- interstitial O in non-crystalline Ga-Zn oxide of metal ratio Ga:Zn = 2:1, at a site where it rests at charge 0 as a peroxide ion, with O bonded to Ga at 1.96 Å, Zn at 2.02 Å, and O bonded to Zn at 1.98 Å, Ga at 1.98 Å, Fermi level at the conduction band minimum, against ½O2: DFT (r2SCAN) (remark: a learned potential made the glass; not checked against measurements, and a related check on crystals missed; one site in one model) formation energy (charge 0) 0.91 eV
- Al on Ga's site near the interface of amorphous Al2O3 on amorphous InGaZnO4, 0.3 Å into the amorphous InGaZnO4 from interface 2, at a site bonded to 5 O, Fermi level at the VBM of amorphous InGaZnO4, against fcc Al and α-Ga: HISS (remark: one site in one model; a hybrid's energy for a metal is a doubtful reference; not checked against measurements) formation energy (charge +1) -4.70 eV, formation energy (charge 0) -2.89 eV
- CCHCHCHCC/RuAl(110) with mixed Al/Ru termination: r²SCAN+rVV10//rev-vdW-DF2 (remark: the same calculation in rev-vdW-DF2 missed its lab check; the slab's lower magnetic state isn't used) formation energy (against CH4(g) and H2(g)) 7.22 eV
- single H atom bound to the Al/Ir-terminated IrAl(110) slab already carrying 15.6 extra Ir adatoms per nm², A = 1.02 nm²: RPBE//rev-vdW-DF2 (remark: the same calculation in rev-vdW-DF2 missed its lab check on clean surfaces) formation energy (against H2(g)) -0.53 eV, change in adsorption energy from the clean surface (positive if weaker) -0.02 eV
- N on O's site in amorphous Ga-Zn oxide (Ga:Zn = 1:1), mean over sites, Fermi level at the conduction band minimum, against ½N2 and ½O2: HISS (remark: a learned potential made the glass; not checked against measurements, and a related check on crystals missed) formation energy (charge +1) 6.88 eV, formation energy (charge -1) 3.19 eV
- interstitial H near the interface of amorphous ZrO2 on amorphous Al2O3, 1.6 Å into the amorphous ZrO2 from interface 2, bonded to 1 O at charge +1, bonded to 2 Zr at charge -1, Fermi level at the VBM of amorphous ZrO2, against H2 molecules: hybrid DFT (HSE06) (remark: one site in one model; the H stays a proton, with its electrons on the stack's own atoms; not checked against measurements) formation energy (charge 0) 1.89 eV
- atomic H adsorbed on Si-terminated C54-TiSi2(111) precovered with 1.7 C6H6 per nm², 1.82 nm² cell: RPBE//rev-vdW-DF2 (remark: the same calculation in rev-vdW-DF2 missed its lab check on clean surfaces) formation energy (against H2(g)) -0.19 eV
- near-interface hydrogen interstitial in a-Al2O3/ML-WSe2, 3.3 Å into the amorphous Al2O3 from interface 2, bonded to 1 O at charge +1, bonded to 2 Al at charge -1, Fermi level at the VBM of monolayer WSe2, against H2 molecules: HISS (remark: one site in one model; includes a wider rearrangement of the stack; not checked against measurements) formation energy (charge +1) -1.27 eV
- cyclo[CCCHCHCHCH] adsorbed on Si-terminated tetragonal WSi2(112) precovered with 14.5 Si per nm², A = 1.24 nm²: rev-vdW-DF2 (remark: this method missed its lab check on clean surfaces; the surface itself rearranges; an adsorbed state may be short-lived; the search may have missed a lower arrangement of the layer) formation energy (against CH4(g) and H2(g)) 5.49 eV, change in adsorption energy from the clean surface (positive if weaker) -0.90 eV
- O vacancy close to the Ge(001)/HfO2 interface, 2.3 Å into the amorphous HfO2 from interface 2, the lower (001) face of Ge against HfO2, at a site bonded to 3 Hf, Fermi level at the VBM of Ge, against O2 molecules: HISS (remark: one site in one model; a lower structure may be missing; not checked against measurements) formation energy (charge +2) 1.25 eV
- Ti on Si's site near the interface of SiO2 on the polar faces of 4H-SiC, 1.3 Å into the 4H-SiC from interface 2, the C face, (000-1), of 4H-SiC against SiO2, at a site bonded to 4 C, Fermi level at the VBM of 4H-SiC, against hcp Ti and Si: HISS (remark: one site in one model; includes a wider rearrangement of the stack; a hybrid's energy for a metal is a doubtful reference; not checked against measurements) formation energy (charge +2) 1.85 eV
- O_i in a-In2O3, at a site where it sits at charge 0 as a peroxide ion, one O bonded to In at 2.21 and 2.42 Å, the other O to In at 2.25, 2.32 and 2.56 Å, EF at the CBM, referenced to ½O2: HSE06 (relaxed in HSE06) (remark: a learned potential made the glass; not checked against measurements, and a related check on crystals missed; one site in one model) formation energy (charge 0) 0.90 eV, formation energy (charge -1) 0.21 eV, formation energy (charge -2) -0.82 eV
- O vacancy near the interface of orthorhombic HfO2(100) on amorphous Al2O3, 0.8 Å into the orthorhombic HfO2 from interface 1, at a site bonded to 1 Al + 2 Hf, Fermi level at the VBM of orthorhombic HfO2, against O2 molecules: DFT (r2SCAN) (remark: one site in one model; not checked against measurements) formation energy (charge +2) -0.87 eV, formation energy (charge +1) 2.82 eV, formation energy (charge 0) 6.73 eV
- N-on-O substitutional defect near the amorphous Al2O3/amorphous InGa3Zn2O8 heterointerface, 1.1 Å into the amorphous InGa3Zn2O8 from interface 1, at a site bonded to 2 Ga + 1 In, Fermi level at the VBM of amorphous InGa3Zn2O8, against N2 molecules and O2 molecules: HISS (remark: one site in one model; includes a wider rearrangement of the stack; not converged with the cell's size; an unsure charge correction; not checked against measurements) formation energy (charge +5) -7.86 eV
- Si vacancy near the interface of HfO2/SiO2 on Si0.75Ge0.25(001) strained in-plane to Si, 1.6 Å into the Si0.75Ge0.25 from interface 4, the lower (001) face of Si0.75Ge0.25 against SiO2, at a site bonded to 4 Si, Fermi level at the VBM of Si0.75Ge0.25, against Si: HISS (remark: one site in one model; the defect moves or rebonds away from this site; not checked against measurements) formation energy (charge +2) 3.12 eV
- O_i near the a-Al2O3/a-In3GaZn2O8 interface, 2.8 Å into the amorphous In3GaZn2O8 from interface 1, bonded to 1 In + 1 O + 1 Zn at charge +2, bonded to 1 Al + 2 In + 1 Zn at charge -2, Fermi level at the VBM of amorphous In3GaZn2O8, against O2 molecules: DFT (r2SCAN) (remark: one site in one model; not checked against measurements) formation energy (charge +1) 0.29 eV
- HCOO* on I-precovered Mo(110), 5.3 I nm⁻², A = 1.12 nm²: rev-vdW-DF2 (remark: this method missed its lab check on clean surfaces) formation energy (against H2O(g), CH4(g) and H2(g)) 0.62 eV, change in adsorption energy from the clean surface (positive if weaker) 0.77 eV
- a Si vacancy near the interface of Si2N2O on Si(001), 0.9 Å into the Si from interface 1, at a site bonded to 2 N + 2 Si, Fermi level at the VBM of Si, against Si: HISS (remark: one site in one model; a nearby site is lower; a lower state of another sort isn't counted; includes a wider rearrangement of the stack; the carrier is trapped on other atoms nearby; its rebonding leaves an atom further out short of a bond; not checked against measurements) formation energy (charge +1) 4.25 eV, formation energy (charge 0) 4.88 eV, formation energy (charge -1) 6.05 eV
- AlH(CH3) adsorbed on an Al/Sc-terminated Al3Sc(111) slab already carrying 2.5 Me-amd per nm², 2.03 nm² cell, Me-amd: N,N'-dimethylacetamidinate: RPBE//rev-vdW-DF2 (remark: the same calculation in rev-vdW-DF2 missed its lab check on clean surfaces) formation energy (against Al(s) and CH4(g)) 0.56 eV
- SiH3* on hfac-precovered Rh(211) (1.7 hfac/nm²), 1.78 nm² cell, hfac: hexafluoroacetylacetonate: r²SCAN+rVV10//rev-vdW-DF2 (remark: the same calculation in rev-vdW-DF2 missed its lab check on clean surfaces; an adsorbed state may be short-lived; the layer has a lower arrangement that the search missed; the search may have missed a lower arrangement of the layer; the slab's lower magnetic state isn't used) formation energy (against SiH4(g) and H2(g)) -2.77 eV
- AlClI on aluminum-terminated D0₂₃-structured ZrAl3(110): rev-vdW-DF2 (remark: this method missed its lab check) formation energy (against Al(s), HCl(g), HI(g) and H2(g)) -3.49 eV
- C_i near the a-HfO2/a-InGaZn4O7 interface, 0.4 Å into the amorphous HfO2 from interface 2, bonded to 3 O at charge +4, bonded to 2 O + 1 Zn at charge +2, Fermi level at the VBM of amorphous InGaZn4O7, against graphite: HISS (remark: one site in one model; not checked against measurements) formation energy (charge +2) -4.15 eV
- CHCCHCC on Al/Co-terminated CoAl(110) with 5.5 preadsorbed AlCl per nm², A = 0.91 nm²: rev-vdW-DF2 (remark: this method missed its lab check on clean surfaces; an adsorbed state may be short-lived) formation energy (against CH4(g) and H2(g)) 7.44 eV, change in adsorption energy from the clean surface (positive if weaker) 1.47 eV
- OH adsorbed on the Si-terminated Mo3Si(110) surface precovered with 14.8 Si atoms/nm², A = 1.35 nm²: optB88-vdW//rev-vdW-DF2 (remark: the same calculation in rev-vdW-DF2 missed its lab check on clean surfaces; the layer has a lower arrangement that the search missed) formation energy (against H2O(g) and H2(g)) -1.07 eV, change in adsorption energy from the clean surface (positive if weaker) -0.21 eV
- O_i near the a-HfO2/a-InGa3Zn2O8 interface, 0.3 Å into the amorphous InGa3Zn2O8 from interface 1, bonded to 1 O + 2 Zn at charge +1, bonded to 2 Hf + 2 Zn at charge -2, Fermi level at the VBM of amorphous InGa3Zn2O8, against O2 molecules: HISS (remark: one site in one model; not checked against measurements) formation energy (charge 0) 0.81 eV
- O interstitial close to the Si(001)/HfO2 interface, 0.9 Å into the Si from interface 2, the lower (001) face of Si against HfO2, bonded to 2 Si at charge 0, bonded to 2 Si at charge -2, Fermi level at the VBM of Si, against O2 molecules: hybrid DFT (HSE06) (remark: one site in one model; the defect moves or rebonds away from this site; not checked against measurements) formation energy (charge -2) -0.41 eV
- COH adsorbed on Si-terminated ZrSi2(021) (axes c < a < b): RPBE//rev-vdW-DF2 (remark: the same calculation in rev-vdW-DF2 missed its lab check) formation energy (against CH4(g), H2O(g) and H2(g)) 2.47 eV
- Al(CH3)Cl adspecies on the Al termination of Ni2Al3(10-11): r²SCAN+rVV10//rev-vdW-DF2 (remark: the same calculation in rev-vdW-DF2 missed its lab check) formation energy (against Al(s), CH4(g), HCl(g) and H2(g)) -1.63 eV
- interstitial Cl in non-crystalline In-Ga oxide of metal ratio In:Ga = 1:5, at a site where it is a chloride anion at net charge -1, Cl bound to In neighbors at 2.57 and 2.94 Å, electron chemical potential at the CBM, μ_Cl = ½μ(Cl2): HISS (remark: a learned potential made the glass; not checked against measurements; one site in one model; includes a lasting rearrangement of the glass) formation energy (charge -1) -1.79 eV
- TaBr on Si-terminated TaSi2(10-12) with 3.9 Cl atoms per nm² preadsorbed, A = 1.53 nm²: optB88-vdW//rev-vdW-DF2 (remark: the same calculation in rev-vdW-DF2 missed its lab check on clean surfaces; the layer rearranges into a higher form than its reference, and a lower one may exist) formation energy (against Ta(s), HBr(g) and H2(g)) -1.70 eV, change in adsorption energy from the clean surface (positive if weaker) 0.06 eV
- interstitial H in non-crystalline Sn-Zn oxide of metal ratio Sn:Zn = 2:1, mean over sites, Fermi level at the conduction band minimum, against ½H2: DFT (r2SCAN) (remark: a learned potential made the glass; not checked against measurements) formation energy (charge +1) -1.10 eV, formation energy (charge -1, counting only the hydride at -1) 1.60 eV
- Sb on Si's site near the interface of SiO2 on Si0.75Ge0.25(001) strained to Si, 1.7 Å into the amorphous SiO2 from interface 1, at a site bonded to 4 O, Fermi level at the VBM of Si0.75Ge0.25, against rhombohedral Sb and Si: hybrid DFT (HSE06) (remark: one site in one model; includes a wider rearrangement of the stack; not checked against measurements) formation energy (charge +1) 5.08 eV, formation energy (charge 0) 5.14 eV